DFT results

* ScWO4 [Cmmm]: DFT-PBEsol bulk elastic modulus 214 GPa
* Ni3In2Sn3 [R-3m]: MACE-MPA-0 (machine-learned potential) bulk elastic modulus 71 GPa
* C18H4Br4N4S4 [P-1]: PET-OMat-S+D3(BJ) (machine-learned potential) bulk elastic modulus 15 GPa
* Fe3Ni7 [C2/m]: MEAM (force field) bulk elastic modulus 182 GPa
* Rb3CoH6 [Fm-3m]: DFT (LDA) bulk elastic modulus 30 GPa
* Rb2NbCl6 [Fm-3m]: PET-MAD-S 1.6 (machine-learned potential) bulk elastic modulus 14 GPa
* CaSn2Te3 [Immm]: MACE-MPA-0 (machine-learned potential) bulk elastic modulus 37 GPa
* Cr2PdCu [P4/mmm]: PET-OMat-S (machine-learned potential) bulk elastic modulus 215 GPa
* MgFe2B2 [I4/mmm]: DFT-r2SCAN (remark: not the ground state; doubtful) bulk elastic modulus 180 GPa
* CaBi2SiO6 [R3]: SevenNet-l3i5 (machine-learned potential) bulk elastic modulus 94 GPa
* WMnFeZn [F-43m]: MACE-MPA-0 (machine-learned potential) bulk elastic modulus 199 GPa
* Ta2Zn [Fmmm]: MACE-MPA-0 (machine-learned potential) bulk elastic modulus 136 GPa
* MgTlAlTe4 [I-4], at the lattice parameters of MgInAlTe4: DFT-r2SCAN bulk elastic modulus 27 GPa
* In4NP2As [I-42m]: PET-OMat-S (machine-learned potential) bulk elastic modulus 64 GPa
* CsMg2I5 [C2]: DFT-r2SCAN bulk elastic modulus 7 GPa
* PrScOS2 [P4/nmm]: MACE-MPA-0 (machine-learned potential) bulk elastic modulus 76 GPa
* ScAl3S4F4 [P3m1], on the lattice of Al3GaS4F4: SevenNet-0+D3(BJ) (machine-learned potential) bulk elastic modulus 31 GPa
* Fe2Ga2O5 [P-3m1]: rVV10 bulk elastic modulus 104 GPa
* CdGd3O [R-3m]: DFT-r2SCAN bulk elastic modulus 78 GPa
* LaTlSe2 [R-3m]: PET-OMat-S (machine-learned potential) bulk elastic modulus 34 GPa
* TbPdAl5 [P4/mmm]: DFT-PBEsol bulk elastic modulus 95 GPa
* Ni2Ge [P-62m]: MACE-MPA-0 (machine-learned potential) (remark: doubtful: it relaxed to a cell whose proportions differ from the given one's by over 8%) bulk elastic modulus 175 GPa
* Ga2In2Se3Te3 [P2/m]: rVV10 bulk elastic modulus 38 GPa
* ordered Al0.5In0.5N [P3m1]: DFT-PBEsol bulk elastic modulus 162 GPa